First-principles data

amorphous In-Zn-O with In:Zn = 5:1, hydroxyl's O at interstitial H (charge +1) | r2SCAN ΔSCF (remark: a learned potential made the glass; without the cell's charged background, about 0.2 eV higher per unit of positive charge; some sites include a lasting rearrangement of the glass) | O 1s ⟨ΔE_b⟩ over 28 sites (zero at the mean O binding energy of the film without defects) 1.54 eV | minimum ΔE_B(O 1s) over 28 sites, referenced to the mean for O in the defect-free film 1.00 eV | highest O 1s core-level shift among 28 sites, relative to the mean O 1s binding energy of the defect-free film 2.24 eV | O 1s core-level binding energy shift relative to the O average in the defect-free film, averaged over the 6 sites bonded to 2 In and 1 Zn 1.67 eV | avg. ΔBE(O 1s) (17 sites bonded to 3 In, vs. mean O BE of the defect-free film) 1.53 eV
clean Rh(111) surface, O atom (in C5H7CuO2; bonded to C and Cu; one of 2 alike) of the adsorbed product of the step Cu(acac)2 → Cu(acac)* + acac*, coverage 1.01 per nm² | RPBE ΔSCF on r2SCAN+rVV10 geometries (remark: not checked against measurements; the product may have lower forms) | XPS chemical shift of O 1s vs. O bonded to 2 H in H2O(g) (adsorbate-free surface work function added) -4.11 eV
amorphous InGaZnO4 capped with amorphous Al2O3, O atom (bonded to 1 Al at 1.77 Å and 2 In at 2.02 to 2.15 Å; 3.1 Å from the defect's centre; 2.0 Å into the amorphous InGaZnO4 from the interface) at an O vacancy with added S (charge 0; 1.6 Å into the amorphous InGaZnO4 from the interface) in a stack | PBEsol ΔSCF on HSE06 geometries (remark: atoms' shifts narrowly missed their lab check; one small model of the interface) | O 1s core-level shift with respect to the mean binding energy in the interior of a-InGaZnO4 without the defect -0.75 eV | initial-state (IS) core-level shift ΔE_IS of O 1s, with the mean binding energy inside the defect-free amorphous InGaZnO4 taken as zero -1.24 eV | final-state relaxation component of the oxygen 1s photoemission shift from the average line inside the amorphous InGaZnO4 before the defect is introduced 0.49 eV
a-In–Ga–Zn–O with cation ratio In:Ga:Zn = 1:4:1, O atom (neighbours Ga at 1.88 Å (which has 4 O), Zn at 1.95 Å (3 O), In at 2.16 Å (5 O); 2.08 Å from the defect) at an O vacancy holding one H (charge -1; as H on metal; the missing O was bonded to 1 In, 1 Ga and 1 Zn; nearest metals Ga at 1.7 Å, In at 2.0 Å, Zn at 2.2 Å, Ga at 3.2 Å and Ga at 3.7 Å) | HSE06 ΔSCF on r2SCAN geometries (remark: not checked against measurements; a learned potential made the glass; metals trap two of the electrons, and in HSE06 such forms are almost never as stable as charge +1; without the cell's charged background, about 0.2 eV higher per unit of positive charge) | E_B(O 1s) − ⟨E_B(O 1s, defect-free film)⟩ -0.74 eV
amorphous In-Ga-Zn oxide (In:Ga:Zn = 1:3:6), O atom (neighbours Ga at 1.90 Å (which has 4 O), Zn at 1.97 Å (4 O), Zn at 2.02 Å (4 O), Zn at 2.09 Å (4 O); 1.88 Å from the defect) at an O vacancy (charge +2; the missing O was bonded to 1 Ga and 2 Zn; nearest metals Zn at 1.8 Å, Ga at 2.4 Å, Zn at 2.5 Å, Zn at 2.7 Å and Ga at 2.8 Å) | r2SCAN ΔSCF (remark: not checked against measurements; a learned potential made the glass; includes a lasting rearrangement of the glass; without the cell's charged background, about 0.2 eV higher per unit of positive charge) | E_B(O 1s) − ⟨E_B(O 1s, defect-free film)⟩ 1.04 eV
amorphous In-Zn-O with In:Zn = 1:2, O atom (neighbours Zn at 1.93 Å (which has 4 O), In at 2.06 Å (5 O), In at 2.14 Å (6 O); 3.21 Å from the defect) at an O vacancy holding one H (charge +1; as H on metal; the missing O was bonded to 3 Zn; nearest metals Zn at 1.7 Å, Zn at 1.8 Å, Zn at 2.7 Å, Zn at 2.9 Å and Zn at 3.2 Å) | LAK ΔSCF on r2SCAN geometries (remark: not checked against measurements; a learned potential made the glass; without the cell's charged background, about 0.2 eV higher per unit of positive charge) | E_B(O 1s) − ⟨E_B(O 1s, defect-free film)⟩ -0.89 eV
rhombohedral perovskite AlLaO3, nickel substituting for aluminum, charge +1, atom: O with 1 Ni at 1.88 Å, 1 Al at 1.98 Å and 4 La at 2.50 to 2.90 Å, 1.9 Å from the defect | HSE06 ΔSCF on r2SCAN geometries (remark: such values missed their lab check) | binding-energy shift of the O 1s photoemission peak from its position in the defect-free material 0.28 eV
a-In–Ga–Zn–O with cation ratio In:Ga:Zn = 1:3:2, O atom (neighbours Ga at 1.81 Å (which has 4 O), Ga at 1.82 Å (4 O); 3.42 Å from the defect) at an O vacancy with one H 2.1 Å away (charge -1; as H on metal; the missing O was bonded to 1 In, 1 Ga and 1 Zn; the metals nearest to the vacant site are Zn at 1.5 Å, Ga at 1.6 Å, In at 2.4 Å, Ga at 3.1 Å and Zn at 3.3 Å) | HSE06 ΔSCF on r2SCAN geometries (remark: not checked against measurements; a learned potential made the glass; the structure isn't a minimum in HSE06; metals trap two of the electrons, and in HSE06 such forms are almost never as stable as charge +1; without the cell's charged background, about 0.2 eV higher per unit of positive charge) | E_B(O 1s) − ⟨E_B(O 1s, defect-free film)⟩ -0.68 eV
hydroxylated monoclinic ZrO2(-111) surface (4.5 bridging OH/nm²), O atom (bonded to O and 3 Zr of the surface) of adsorbed atomic O, coverage 0.75 per nm² | PBEsol ΔSCF on r2SCAN+rVV10 geometries (remark: not checked against measurements; a bond of the surface opens; less sure, as electrons probably drifted into a level that the hole pulls down) | O 1s binding energy shift relative to O bonded to 2 H in gas-phase H2O -2.75 eV
amorphous SiO2 capped with amorphous HfO2, O atom (bonded to 3 Hf at 2.01 to 2.07 Å; 2.1 Å from the defect's centre; 3.0 Å into the amorphous HfO2 from the interface) at interstitial H (charge -1; 2.9 Å into the amorphous HfO2 from the interface) in a stack | HSE06 ΔSCF (remark: atoms' shifts narrowly missed their lab check; one small model of the interface; includes a wider rearrangement of the stack) | O 1s core-level shift with respect to the mean binding energy in the interior of a-HfO2 without the defect -0.55 eV
fluorinated rutile TiO2(110) surface (5.2 terminal F/nm², 5.2 bridging F/nm²), O atom (bonded to H and C, and to Ti of the surface; donating an H bond to F) of intact adsorbed MeOH, coverage 0.87 per nm² | r2SCAN ΔSCF on r2SCAN+rVV10 geometries (remark: not checked against measurements; one of several forms of this termination; the surface is metastable, as it has a lower form) | ΔBE(O 1s) vs. O bonded to H and C in MeOH(g) 0.54 eV | initial-state part of the O 1s shift (relative to O bonded to H and C in gaseous MeOH) 2.94 eV | final-state (screening) part of the O 1s shift (relative to O bonded to H and C in gaseous MeOH) -2.40 eV
nitrided SiO2 on the 4H-SiC{0001} faces, O atom (bonded to 2 Si at 1.59 to 1.60 Å with an angle of 139°; 4.8 Å from the defect's centre; 3.5 Å into the amorphous SiO2 from the interface at the C face (000-1) of 4H-SiC) at an O vacancy (charge 0; 4.3 Å into the amorphous SiO2 from the interface at the C face (000-1) of 4H-SiC) in a stack | r2SCAN ΔSCF on HSE06 geometries (remark: atoms' shifts narrowly missed their lab check; one small model of the interface) | O 1s core-level shift with respect to the mean binding energy in the interior of a-SiO2 without the defect -0.14 eV